DFT results

We ran DD-PBE0 on a single H atom trapped in an O vacancy in amorphous InGaZnO4, cooled at 270 K/ps (mean over sites) (remark: a learned potential made the glass; not checked against measurements; leaves out levels buried in the valence band, so may be too shallow; some of its traps are shallow in r2SCAN, and may ionise in a larger cell) and found that its occupied KS defect level relative to the CBM, charge state -1 is -1.73 eV.